CsPSSe2 in Immm, -1.6% uniaxial strain along [100] by MS1 -> energy relative to the unstrained cell 0.694 meV/atom, uniaxial stress, positive in tension -0.341 GPa
SrOs2O6 in P-31m, +1% biaxial strain in the (0001) plane by r2SCAN -> energy relative to the unstrained cell 2.415 meV/atom, mean in-plane stress, positive in tension 2.816 GPa
Al₂TeSe₄ in #87, +2% biaxial strain parallel to (001), zero out-of-plane strain by PET-MAD-S 1.6 (machine-learned potential) -> energy relative to the unstrained cell 2.787 meV/atom, mean in-plane stress, positive in tension 0.776 GPa
Al4P3As in R3m, -1.5% biaxial strain in the (0001) plane, other dimensions held by GFN1-xTB (tight binding) -> energy relative to the unstrained cell 5.357 meV/atom, mean in-plane stress, positive in tension -2.767 GPa
CuAu-type InGaAs₂, +1% uniaxial strain parallel to [001] by SCAN+rVV10 -> energy relative to the unstrained cell 1.167 meV/atom, uniaxial stress, positive in tension 0.656 GPa
Ca3N2 in P-3m1, -2.4% biaxial strain in the (10-10) plane by PBEsol -> energy relative to the unstrained cell 2.641 meV/atom, mean in-plane stress, positive in tension -0.980 GPa
Zr₂N₂S in #164, -1.6% uniaxial strain parallel to [0001] by MACE-MPA-0+D3(BJ) (machine-learned potential) -> energy relative to the unstrained cell 2.801 meV/atom, uniaxial stress, positive in tension -3.833 GPa
TlSbTeO₆ in #149, +1% (0001) biaxial strain by r2SCAN -> energy relative to the unstrained cell 2.510 meV/atom, mean in-plane stress, positive in tension 2.390 GPa